Simulation summary

According to Stillinger-Weber (force field), Hg2ZnS3 (space group Cmc2_1, No. 36) has a bulk modulus K of 70 GPa.
According to MACE-MPA-0 (machine-learned potential), Sr2Cu (space group Pnma) has a frequency of the lowest Γ-point optical mode (negative values denote imaginary frequencies) of 24.48 1/cm.